First-principles data

cadmium telluride (CdTe) (space group Pnma), (001) facet, 15.3 Å thick film by r2SCAN → computed energy band gap 1.43 eV [expt.: CdTe (F-43m): band gap 1.4 eV (p-type electrode)]
ordered Cu2HgSiTe2.5S1.5 (space group P1) by r²SCAN0 → computed energy band gap 2.01 eV
ScAuZnIn intermetallic (space group F-43m) by PBEsol → computed energy band gap 0.00 eV
TaPd9InGa intermetallic (space group I4/mmm) by HSE03 → computed energy band gap 0.00 eV
calcium copper antimonide (CaCuSb) (space group P63/mmc), (11-20) facet, 6.6 Å thick film by HSE06 → computed energy band gap 1.11 eV
Pt3Pd2Ga intermetallic (space group C2/m), (010) facet, 8.4 Å thick film by HSE06 → computed energy band gap 0.00 eV
Ag3Cu7 intermetallic (space group P4/mmm), (101) facet, 5.6 Å thick film by PBEsol → computed energy band gap 0.00 eV
NaBi3O4Br2 (space group Amm2), (110) facet, 3.9 Å thick film by HSE06 → computed energy band gap 3.66 eV
Sr4RhAg intermetallic, (010)-oriented film, ≈14-Å-thick layer with the outermost Sr substituted by Ba, indices in the ordered crystal's lattice basis by HSEsol → computed energy band gap 0.00 eV
rubidium tin chloride (RbSnCl3) (space group P21/m), (001) facet, 7.8 Å thick film by r2SCAN → computed energy band gap 4.43 eV
rubidium aluminum selenide (RbAlSe2) (space group C2/c) by r2SCAN → computed energy band gap 3.22 eV
Zr4CrZn3 intermetallic (space group P4/mmm) by HSE06 → computed energy band gap 0.00 eV
Ga2AlSb3 (space group Cmc21), (100) surface, 13.0 Å film by HSE06 → computed energy band gap 1.43 eV
GaAlPAs (space group P3m1), (11-20) surface, 7.8 Å film by GW (G0W0 from r²SCAN) → computed energy band gap 2.82 eV
ordered Ga0.2Al0.8P0.4As0.6 (space group R3m), (11-20) facet, 5.9 Å thick film by PBEsol → computed energy band gap 0.29 eV
Mg2Pd3Sn3 intermetallic (space group P63/mcm), (11-20) facet, 7.9 Å thick film by HSE06 → computed energy band gap 0.00 eV
Ru2IrSi3 (space group P4/mmm), (110) surface, 8.3 Å film by HSEsol → computed energy band gap 0.00 eV
ordered Ba2NCl0.5I0.5 (space group C2/m) by HSE06 → computed energy band gap 1.96 eV
CsPrS2 (space group R-3m) by PBEsol+SOC → computed energy band gap 0.00 eV
MgYPt2 intermetallic (space group Fm-3m), (110) facet, 7.0 Å thick film by r²SCAN+SOC → computed energy band gap 0.00 eV
Bi3SbTe2 (space group C2/c), (010) facet, 20.9 Å thick film by HSE06 → computed energy band gap 0.00 eV
Co2AsTe2 (space group P63/mmc), free-standing 2D crystal, 4 monolayers by LDA → computed energy band gap 0.00 eV
MgIr2Zn6 intermetallic (space group R-3m), (11-20) facet, 14.6 Å thick film by r2SCAN → computed energy band gap 0.00 eV
MgNb2Ir3 intermetallic (space group P4/mmm), (110) facet, 8.2 Å thick film by HSE06 → computed energy band gap 0.00 eV